DFT results

HSE06 predicts that RbBrF in I4/mmm has a shear modulus (Hill average) of 7.16 GPa, a Young's modulus (Hill average) of 19.10 GPa, an elastic constant C11 of 30.20 GPa, an elastic constant C12 of 10.55 GPa, an elastic constant C13 of 10.66 GPa and an elastic constant C33 of 52.34 GPa.
HISS predicts that orthorhombic Sc3IrO (scandium iridium oxide) in Cmcm, #63 has a density of states within about 0.4 eV of the Fermi level of 0.475 states/eV per atom.
r2SCAN predicts that the (100) surface plane of tetragonal MgLaCuGa2 intermetallic in I-4m2, #119 (t_film = 8.5 Å) has a density of states within about 0.2 eV of the Fermi level of 0.458 states/eV per atom.
LDA gives rhombohedral As1 La2 Te1 in R-3m, #166 a density of states within about 0.2 eV of the Fermi level of 0.476 states/eV per atom and a mean Fermi velocity of 4.990 10⁵ m/s.
r2SCAN+rVV10 predicts that substitutional P on the C site (PC) in monoclinic C1 Cl1 O2 Pb1 in C2/m, #12 (substitution level 1/8) (remark: doubtful: the cell's symmetry or starting geometry may have kept it from a lower structure) has a largest spin moment on one atom of 0.087 μB.
PET-OMAD-S (machine-learned potential) predicts that Cs2PdS2 in Cmc21 has a volume of 29 Å³/atom.
HSE06 gives the (10-11) surface plane of rhombohedral Li6UO6 (lithium uranium oxide) in R-3m, #166 (t_film = 10.3 Å) a calculated band gap of 4.1 eV.
r2SCAN gives substitutional Si on the Sb site (SiSb) (site 4 of 4) in rhombohedral In3AlSb4 (indium aluminum antimonide) in R3m, #160 (substitution level 1/16) a lattice constant a of 4.533 Å, a lattice constant c of 44.68 Å, a mean distance from the doped site to its 4 nearest neighbours of 2.595 Å and a change in volume per atom of -1.707 %.
r2SCAN gives monoclinic Hf2Ta3Sb4 (hafnium tantalum antimonide) in Cm, #8 a mean distance from Hf to its 12 nearest neighbours of 3.115 Å and a mean distance from Ta to its 12 nearest neighbours of 3.113 Å.
PBEsol predicts that the (11-20) surface plane of trigonal Al2WO6 (aluminum tungsten oxide) in P-31m, #162 (t_film = 9.5 Å) has an electron affinity of 5.0 eV.
PBEsol predicts that a neutral C-site vacancy (VC) (site 2 of 4) in orthorhombic C6 Si5 W1 in Pmm2, #25 (48-site supercell) has a density of states within about 0.4 eV of the Fermi level of 0.243 states/eV per atom.
TASK gives a 2D sheet of kaolinite H4Al2Si2O9 (layer count 2) (remark: doubtful) an ionization energy of 8.7 eV.
SevenNet-l3i5 (machine-learned potential) predicts that rhombohedral Ba2BiI (barium bismuth iodide) in R-3m, #166 (remark: doubtful: it relaxed to a cell whose proportions differ from the given one's by over 8%; without LO-TO splitting) has a top optical phonon of 78 cm-1.
PBEsol predicts that a neutral P vacancy (next to 1 Ga and 3 In) in In2Ga4P3Sb3 in P3m1 (48-atom cell) (remark: doubtful) has a net spin moment of the cell of 0.331 μB and a largest spin moment on one atom of 0.037 μB.
WC gives tetragonal Br4 Cs1 H2 K1 in I422, #97 a volume of 31 Å³/atom.
HSE06 gives cubic GdPd4In intermetallic in F-43m, #216 a density of states within about 0.4 eV of the Fermi level of 0.371 states/eV per atom, a spin polarisation near the Fermi level of 8.91 % and a largest spin moment on one atom of 7.109 μB.
HSE06 predicts that a neutral Ba-site vacancy (VBa) (13-fold site) in orthorhombic Ba4 Bi1 O1 Te1 in Cmcm, #63 (28-atom host supercell, chemical potentials taken from the elemental phases) (remark: doubtful: it includes the strain energy of another functional's geometry) has a defect formation energy of 0.3 eV.
PBEsol predicts that SmCoGe in Pnma has a density of states within about 0.4 eV of the Fermi level of 2.810 states/eV per atom, a spin polarisation near the Fermi level of 76.77 % and a largest spin moment on one atom of 5.444 μB.
N12 gives Hg2Zn2S2TeSe in Cm an energy of formation of -0.3 eV/atom.
HSE06 gives the (10-10) surface plane of rhombohedral MgAu4CuAl2 intermetallic in R-3m, #166 (t_film = 3.9 Å) a work function of 4.2 eV.
r2SCAN+D3(BJ) gives rhombohedral Ti3Mo2Al2C3 (titanium molybdenum aluminum carbide) in R3m, #160 a density of states within about 0.4 eV of the Fermi level of 0.430 states/eV per atom.
HSE06+D3 predicts that a 2D sheet of rhombohedral SrTl2O2 (strontium thallium oxide) in R-3m, #166 (layer number N = 1) has a calculated smallest direct gap of 3.087 eV.
PBEsol predicts that Fe substituting for Pt in a sheet of PtS2 (8.33% Fe) has a calculated gap between filled and empty levels of 0.000 eV.
r2SCAN gives S substituting for O (site 3 of 4) in Y5Ge2O12 in C2/m (1 in 24) a substitution energy of 1.5 eV.
LDA predicts that a film, in (110) orientation, of Ni3InAl2 intermetallic (thickness t ≈ 8 Å (ordered-cell indices), Ga substitution at the outermost Al sites) has a density of states within about 0.2 eV of the Fermi level of 0.519 states/eV per atom.
PBEsol gives monoclinic Ta5Mo3 intermetallic in C2/m, #12 a bulk modulus of 233 GPa.
PBEsol gives Zn2VO4 in C2/m a longitudinal speed of sound in a polycrystal of 5.273 km/s, a transverse speed of sound in a polycrystal of 2.643 km/s and an elastic Debye temperature of 394.9 K.
HSE03 gives ScAg4 in I4/m a calculated band gap of 0.0 eV.
r2SCAN predicts that tetragonal CaRhSb2 (calcium rhodium antimonide) in P4/nmm, #129 (remark: doubtful) has a density of states within about 0.2 eV of the Fermi level of 0.686 states/eV per atom.
r2SCAN predicts that Mg4La4Bi3SbO2 in Amm2 has a density of 7.013 g/cm³, a mean distance to the nearest neighbour of 2.625 Å, a lattice constant a of 6.440 Å, a lattice constant b of 6.440 Å, a lattice constant c of 16.37 Å and a mean distance from Sb to its 9 nearest neighbours of 3.195 Å.
r2SCAN+rVV10 gives Fe substituting for Pd in TiPd2 in I4/mmm (1 in 18) a density of states within about 0.4 eV of the Fermi level of 0.635 states/eV per atom, a spin polarisation near the Fermi level of -9.21 %, a net spin moment of the cell of 2.876 μB and a largest spin moment on one atom of 3.057 μB.
PBEsol gives the (001) surface plane of orthorhombic CaGa2Sn intermetallic in Pnma, #62 (t_film = 11.3 Å) a surface energy of 0.6 J/m2.